DFT results

A neutral oxygen interstitial in IGZO in Imma (28-atom cell, from the pure elements) was studied in SevenNet-l3i5 (machine-learned potential), where its formation energy equals 1.68 eV.